DFT results

Within r²SCAN, an ordered alloy with Zn substituting for 1 of 16 W atoms in W (tungsten) [Im-3m] (neutral W$_{15}$Zn supercell, space group Pm-3m, uniaxial tension along [100], transverse stresses relaxed) is found to have a lateral strain ε$_{lat}$ normal to the plane containing the load axis and [010] at 15% longitudinal tensile strain of -4.8 %, a lateral strain ε$_{lat}$ normal to the plane containing the load axis and [010] at 16.2% longitudinal tensile strain of -5.3 % and a lateral strain ε$_{lat}$ normal to the plane containing the load axis and [010] at 17.5% longitudinal tensile strain of -5.9 %.
the aqueous cleavage of the Zr-O bond of Zr(OH)3-OZr(OH)3 (a cluster model of ZrO2) by acid hydrolysis with H3O⁺ (6 further explicit waters, etchant at 1 mol/L, hydrolysis) was studied in ωB97M-V/SMD//B3LYP-D4 (remark: this method missed its lab check; the change with temperature is unreliable; the metal has fewer neighbors than in many solids, so may react far more easily than its film; the metal may hold too few waters; ωB97M-V's barriers on metals are below measured ones; forms with a further bridge, which can be much lower, were left out), where its Gibbs energy of activation at 80 °C taken as the largest increase from the reactants or any preceding minimum equals 63.7 kJ mol⁻¹, its log10 of the pseudo-first-order Eyring rate constant per bond in s⁻¹ at 80 °C and 1 mol/L etchant equals 3.4, its Gibbs energy of activation at 160 °C taken as the largest increase from the reactants or any preceding minimum equals 64.5 kJ mol⁻¹ and its log10 of the pseudo-first-order Eyring rate constant per bond in s⁻¹ at 160 °C and 1 mol/L etchant equals 5.2.
cyclo[CCHCHCHCH] adsorbed on Ir(100) was studied in optB88-vdW//rev-vdW-DF2 (remark: the same calculation in rev-vdW-DF2 missed its lab check), where its energy of formation from CH$_{4}$(g) and H$_{2}$(g) equals 4.21 eV.
Within r2SCAN molecular dynamics, the recoil ejection of Al2Cl5 from the surface of hydroxylated α-Al2O3(0001), with 15.3 bridging OH per nm², then modified (OH replaced by Cl: 15.3 per nm²) (single-trajectory MD, 3.395 eV recoil of the whole Al$_{2}$Cl$_{5}$ group along the outward surface normal, 2 Al-Cl bonds to the surface, Al 1.71 Å below the highest atom, 1.37 nm² cell, 0 K, departing fragment including ligands taken along by the kicked atoms and excluding any that broke off) is found to have an E$_{⊥}$ of the departing fragment at 32.04 fs of 3.00 eV, an E$_{⊥}$ of the departing fragment at 65.04 fs of 2.60 eV, an E$_{⊥}$ of the departing fragment at 98.04 fs of 2.28 eV, an E$_{⊥}$ of the departing fragment at 137.04 fs of 2.03 eV, an E$_{⊥}$ of the departing fragment at 176.04 fs of 1.76 eV and an E$_{⊥}$ of the departing fragment at 218.04 fs of 1.48 eV.
the reaction Ru(EtCp)2* → Ru(cyclo[C(CHCH3)CHCHCHCH])(EtCp)* + H* on Al-terminated RuAl(100) precovered with 6.2 CH3 per nm² (A = 1.61 nm²) was studied in harmonic transition-state theory on RPBE//rev-vdW-DF2 (remark: may be too fast, as any rise to the separated fragments isn't counted), where its log10 of the probability of reaction per impinging gas molecule at 300 °C, provided the layer does not block it equals -30.5.
Within PBE0-D3(BJ) on r2SCAN+rVV10 geometries, the reaction Si-O + HCl → Si-Cl + H-O of one molecule with one Si-O bond in Si$_{44}$O$_{66}$ model of amorphous SiOₓ with x = 1.5 (on average for 2 bonds taken as representative) (remark: the same calculation in r2SCAN+rVV10 missed its lab check on reaction energies; the glass is a bond-switching model; at some sites the attacked bond doesn't fully break) is found to have a reaction energy relative to the gas-phase molecule and the pristine glass (negative = exothermic) of 1.00 eV.
Within r²SCAN, the metal with the most spin at an O vacancy (charge +1) in a-Ga-Zn-O (cation ratio Ga:Zn = 1:5) (remark: not checked against measurements; a learned potential made the glass; this method's Ga and In couplings were 30 to 70% too small in two measured radicals; the isotropic part lacks core polarization; such forms are almost never the stable ones; some sites aren't minima in HSE06; some sites have a separate and much higher structure than the next lower charge's) is found to have an A$_{iso}$(⁶⁹Ga), averaged over 17 sites where that is Ga of 1341 MHz, an isotropic ⁶⁹Ga hyperfine coupling, lowest of 17 sites where that is Ga of 454 MHz, an A$_{iso}$(⁶⁹Ga), maximum over 17 sites where that is Ga of 2019 MHz and a 1σ of the isotropic ⁶⁹Ga HFC over 17 sites where that metal is Ga of 522 MHz.
Within r2SCAN+rVV10, monoclinic P21/c Hf$_{0.75}$Zr$_{0.25}$O$_{2}$ with 6.25% cation-site Mg doping and 3.12% of O sites vacant for charge compensation (zero external stress, random alloy modelled by one Hf$_{23}$Zr$_{7}$Mg$_{2}$O$_{62}$ SQS) is found to have a monoclinic β angle of 99.3 deg and a crystal volume per cation-sublattice site of 34.35 Å^3.
the aqueous cleavage of the Si-H bond of SiH2(GeH3)-H (a cluster model of SiGe) by NH2O⁻ (3 further explicit waters, etchant at 1 mol/L, associative path) was studied in LC-ωPBE-D3(BJ)/SMD//B3LYP-D4 (remark: this method missed its lab check), where its Gibbs energy of activation at 25 °C taken as the largest increase from the reactants or any preceding minimum equals 74.5 kJ mol⁻¹ and its log10 of the pseudo-first-order Eyring rate constant per bond in s⁻¹ at 25 °C and 1 mol/L etchant equals -0.3.
monoclinic P21/c HfO$_{2}$ with 6.25% cation-site Ba doping and 3.12% of O sites vacant for charge compensation (on a (001) polar-phase template at -2% epitaxial strain, in its own energetically favored orientation, one Hf$_{30}$Ba$_{2}$O$_{62}$ quasirandom configuration) was studied in r2SCAN+rVV10 (remark: the monoclinic phase is strongly distorted), where its mean atomic charge of Ba from Bader analysis equals 1.54 e, its mean atomic charge of Hf from Bader analysis equals 2.71 e and its mean atomic charge of O from Bader analysis equals -1.36 e.
Within harmonic transition-state theory on optB88-vdW//rev-vdW-DF2, SiH$_{3}$Cl(ads) → SiH$_{2}$Cl(ads) + H(ads) on Si-terminated CoSi$_{2}$(111), CH$_{2}$CHCH$_{2}$-precovered at 6.3 nm⁻² (A = 1.12 nm²) (remark: the same calculation in rev-vdW-DF2 missed its lab check on clean surfaces' barriers; the surface itself rearranges; the layer rearranges into a higher form than its reference, and a lower one may exist; the barrier may be too high, as the path starts above the reactants' lowest state; the search may have missed a lower arrangement of the layer; a lower path may have been missed; DFT didn't follow the whole path) is found to have a common logarithm of the rate constant of the back reaction in s⁻¹ per site, at 300 °C and unit coverages of 0.0.
GaN(10-10) with NH$_{2}$ singly capping each uppermost Ga and H singly capping each uppermost N, at an adsorbed HCl loading of 1.0 per nm² (cell area 0.99 nm²) was studied in RPBE//r2SCAN+rVV10, where its vacuum level offset between the modified and unmodified surfaces (modified minus unmodified), referenced to the bulk-like region of the slab equals 0.79 eV.